monoclinic HfZr5N5 (C2/m)
functional: r2SCAN
remark: metallic, and in good metals electrons carry most of the heat
electronic thermal conductivity by Wiedemann Franz at 300 K: 19 W/(m K)
bulk over shear modulus: 1.89
longitudinal sound speed: 6.99 km/s
transverse sound speed: 3.89 km/s
mean sound speed: 4.34 km/s
Debye temperature: 548 K
minimum lattice thermal conductivity: 1.5 W/(m K)

orthorhombic MnAl2 (Cmcm)
functional: r2SCAN
remark: metallic, and in good metals electrons carry most of the heat
electronic thermal conductivity by Wiedemann Franz at 300 K (PBEsol): 16 W/(m K)
bulk over shear modulus: 1.22
longitudinal sound speed: 7.06 km/s
transverse sound speed: 4.42 km/s
mean sound speed: 4.87 km/s
Debye temperature: 600 K
minimum lattice thermal conductivity: 1.5 W/(m K)

Sc5AsS5 (C2/m)
functional: r2SCAN
remark: metallic, and in good metals electrons carry most of the heat
electronic thermal conductivity by Wiedemann Franz at 300 K: 29 W/(m K)
bulk over shear modulus: 1.46
longitudinal sound speed: 6.84 km/s
transverse sound speed: 4.09 km/s
mean sound speed: 4.53 km/s
Debye temperature: 499 K
minimum lattice thermal conductivity: 1.1 W/(m K)

hexagonal Mg2NiAl3 (P63/mmc)
functional: r2SCAN
remark: metallic, and in good metals electrons carry most of the heat
electronic thermal conductivity by Wiedemann Franz at 300 K: 68 W/(m K)
bulk over shear modulus: 1.53
longitudinal sound speed: 7.22 km/s
transverse sound speed: 4.27 km/s
mean sound speed: 4.73 km/s
Debye temperature: 557 K
minimum lattice thermal conductivity: 1.4 W/(m K)

hexagonal Nb4InAlC2 (P-6m2)
functional: r2SCAN
remark: metallic, and in good metals electrons carry most of the heat
electronic thermal conductivity by Wiedemann Franz at 300 K: 31 W/(m K)
bulk over shear modulus: 1.57
longitudinal sound speed: 6.65 km/s
transverse sound speed: 3.90 km/s
mean sound speed: 4.32 km/s
Debye temperature: 520 K
minimum lattice thermal conductivity: 1.3 W/(m K)

tetragonal Sc4AuIn3 (P4/mmm)
functional: r2SCAN
remark: metallic, and in good metals electrons carry most of the heat
electronic thermal conductivity by Wiedemann Franz at 300 K (PBEsol): 18 W/(m K)
bulk over shear modulus: 2.45
longitudinal sound speed: 4.15 km/s
transverse sound speed: 2.13 km/s
mean sound speed: 2.39 km/s
Debye temperature: 255 K
minimum lattice thermal conductivity: 0.60 W/(m K)

C49 zirconium disilicide
functional: r2SCAN
remark: metallic, and in good metals electrons carry most of the heat
electronic thermal conductivity by Wiedemann Franz at 300 K: 43 W/(m K)
bulk over shear modulus: 1.30
longitudinal sound speed: 7.37 km/s
transverse sound speed: 4.54 km/s
mean sound speed: 5.01 km/s
Debye temperature: 583 K
minimum lattice thermal conductivity: 1.4 W/(m K)
measured: Debye temperature 678 K

orthorhombic Sr4PdCu3 (Pmm2)
functional: r2SCAN
remark: metallic, and in good metals electrons carry most of the heat
electronic thermal conductivity by Wiedemann Franz at 300 K: 43 W/(m K)
bulk over shear modulus: 1.79
longitudinal sound speed: 3.38 km/s
transverse sound speed: 1.91 km/s
mean sound speed: 2.13 km/s
Debye temperature: 208 K
minimum lattice thermal conductivity: 0.43 W/(m K)

Sc5Hf3N8 (R-3m)
functional: r2SCAN
remark: metallic, and in good metals electrons carry most of the heat
electronic thermal conductivity by Wiedemann Franz at 300 K: 72 W/(m K)
bulk over shear modulus: 1.30
longitudinal sound speed: 7.78 km/s
transverse sound speed: 4.80 km/s
mean sound speed: 5.29 km/s
Debye temperature: 699 K
minimum lattice thermal conductivity: 1.9 W/(m K)

tetragonal Nb3Te2 (I4/mmm)
functional: r2SCAN+rVV10
remark: metallic, and in good metals electrons carry most of the heat
electronic thermal conductivity by Wiedemann Franz at 300 K (r2SCAN): 20 W/(m K)
bulk over shear modulus: 2.00
longitudinal sound speed: 3.71 km/s
transverse sound speed: 2.03 km/s
mean sound speed: 2.27 km/s
Debye temperature: 239 K
minimum lattice thermal conductivity: 0.54 W/(m K)

hexagonal DyPtAs (P63/mmc)
functional: r2SCAN
remark: metallic, and in good metals electrons carry most of the heat
electronic thermal conductivity by Wiedemann Franz at 300 K: 16 W/(m K)
bulk over shear modulus: 2.49
longitudinal sound speed: 4.00 km/s
transverse sound speed: 2.05 km/s
mean sound speed: 2.29 km/s
Debye temperature: 251 K
minimum lattice thermal conductivity: 0.61 W/(m K)

Sn4Sb3 (R-3m)
functional: r2SCAN+rVV10
remark: metallic, and in good metals electrons carry most of the heat
electronic thermal conductivity by Wiedemann Franz at 300 K (r2SCAN): 42 W/(m K)
bulk over shear modulus: 1.62
longitudinal sound speed: 3.58 km/s
transverse sound speed: 2.08 km/s
mean sound speed: 2.31 km/s
Debye temperature: 224 K
minimum lattice thermal conductivity: 0.46 W/(m K)

MnNi4 (Immm)
functional: r2SCAN
remark: metallic, and in good metals electrons carry most of the heat
electronic thermal conductivity by Wiedemann Franz at 300 K (PBEsol): 28 W/(m K)
bulk over shear modulus: 2.09
longitudinal sound speed: 5.98 km/s
transverse sound speed: 3.23 km/s
mean sound speed: 3.61 km/s
Debye temperature: 481 K
minimum lattice thermal conductivity: 1.4 W/(m K)

Hf3ZrN (Cm)
functional: r2SCAN
remark: metallic, and in good metals electrons carry most of the heat
electronic thermal conductivity by Wiedemann Franz at 300 K (PBEsol): 7.0 W/(m K)
bulk over shear modulus: 1.93
longitudinal sound speed: 4.52 km/s
transverse sound speed: 2.50 km/s
mean sound speed: 2.79 km/s
Debye temperature: 312 K
minimum lattice thermal conductivity: 0.75 W/(m K)

tetragonal Sc5RuAl4 (P4/mmm)
functional: r2SCAN
remark: metallic, and in good metals electrons carry most of the heat
electronic thermal conductivity by Wiedemann Franz at 300 K: 32 W/(m K)
bulk over shear modulus: 1.77
longitudinal sound speed: 6.47 km/s
transverse sound speed: 3.67 km/s
mean sound speed: 4.08 km/s
Debye temperature: 459 K
minimum lattice thermal conductivity: 1.1 W/(m K)

hexagonal ScZrNi4Ga2 (P-6m2)
functional: r2SCAN
remark: metallic, and in good metals electrons carry most of the heat
electronic thermal conductivity by Wiedemann Franz at 300 K: 27 W/(m K)
bulk over shear modulus: 2.55
longitudinal sound speed: 5.51 km/s
transverse sound speed: 2.80 km/s
mean sound speed: 3.14 km/s
Debye temperature: 384 K
minimum lattice thermal conductivity: 1.0 W/(m K)

Y2Sc2Sn2N (I4/mmm)
functional: r2SCAN
remark: metallic, and in good metals electrons carry most of the heat
electronic thermal conductivity by Wiedemann Franz at 300 K: 7.6 W/(m K)
bulk over shear modulus: 1.59
longitudinal sound speed: 5.36 km/s
transverse sound speed: 3.13 km/s
mean sound speed: 3.47 km/s
Debye temperature: 367 K
minimum lattice thermal conductivity: 0.82 W/(m K)

thiospinel CuIr2S4 (Fd-3m)
functional: r2SCAN
remark: metallic, and in good metals electrons carry most of the heat
electronic thermal conductivity by Wiedemann Franz at 300 K: 5.1 W/(m K)
bulk over shear modulus: 2.48
longitudinal sound speed: 4.90 km/s
transverse sound speed: 2.51 km/s
mean sound speed: 2.81 km/s
Debye temperature: 325 K
minimum lattice thermal conductivity: 0.83 W/(m K)

ScPtCu (Cmcm)
functional: r2SCAN
remark: metallic, and in good metals electrons carry most of the heat
electronic thermal conductivity by Wiedemann Franz at 300 K: 33 W/(m K)
bulk over shear modulus: 3.06
longitudinal sound speed: 4.44 km/s
transverse sound speed: 2.12 km/s
mean sound speed: 2.38 km/s
Debye temperature: 284 K
minimum lattice thermal conductivity: 0.78 W/(m K)

tetragonal TiIrPt2 (P4/mmm)
functional: r2SCAN
remark: metallic, and in good metals electrons carry most of the heat
electronic thermal conductivity by Wiedemann Franz at 300 K: 37 W/(m K)
bulk over shear modulus: 1.88
longitudinal sound speed: 5.20 km/s
transverse sound speed: 2.90 km/s
mean sound speed: 3.23 km/s
Debye temperature: 392 K
minimum lattice thermal conductivity: 1.0 W/(m K)

MgPt2Ga (P4/mmm)
functional: r2SCAN
remark: metallic, and in good metals electrons carry most of the heat
electronic thermal conductivity by Wiedemann Franz at 300 K: 120 W/(m K)
bulk over shear modulus: 2.30
longitudinal sound speed: 4.48 km/s
transverse sound speed: 2.35 km/s
mean sound speed: 2.63 km/s
Debye temperature: 318 K
minimum lattice thermal conductivity: 0.84 W/(m K)

orthorhombic NbMoNi6 (Pmm2)
functional: r2SCAN
remark: metallic, and in good metals electrons carry most of the heat
electronic thermal conductivity by Wiedemann Franz at 300 K: 26 W/(m K)
bulk over shear modulus: 2.66
longitudinal sound speed: 6.18 km/s
transverse sound speed: 3.09 km/s
mean sound speed: 3.47 km/s
Debye temperature: 454 K
minimum lattice thermal conductivity: 1.3 W/(m K)

tetragonal CaAuAl6 (P4/mmm)
functional: r2SCAN
remark: metallic, and in good metals electrons carry most of the heat
electronic thermal conductivity by Wiedemann Franz at 300 K: 65 W/(m K)
bulk over shear modulus: 1.73
longitudinal sound speed: 5.82 km/s
transverse sound speed: 3.33 km/s
mean sound speed: 3.70 km/s
Debye temperature: 407 K
minimum lattice thermal conductivity: 0.95 W/(m K)

rhombohedral PdAu2Zn2 (R-3m)
functional: r2SCAN
remark: metallic, and in good metals electrons carry most of the heat
electronic thermal conductivity by Wiedemann Franz at 300 K: 81 W/(m K)
bulk over shear modulus: 4.33
longitudinal sound speed: 3.69 km/s
transverse sound speed: 1.55 km/s
mean sound speed: 1.75 km/s
Debye temperature: 209 K
minimum lattice thermal conductivity: 0.61 W/(m K)